First-principles data

Crystal & Symmetry & Case & Functional & Remark & Quadrupole coupling eQVzz/h of ⁹³Nb [MHz] \\
\hline
cubic diamond (carbon) & - & substitutional Nb impurity, charge 0, spin 1/2, about D2d symmetry, nucleus: Nb with 12 C at 1.89 to 2.59 Å, part of the defect and with the most spin & r2SCAN on HSE06 geometries & not checked against measurements & -51.1 \\
monoclinic hafnia & P2_1/c, No. 14 & C on the O site neighboring Nb on the Hf site, charge -2, spin 1/2, on the O site with 4 Hf at a mean 2.20 Å, about C1 symmetry, nucleus: Nb with 1 C at 1.99 Å and 6 O at 2.10 to 2.36 Å, part of the defect and with the most spin & r2SCAN on HSE06 geometries & not checked against measurements & 95.3 \\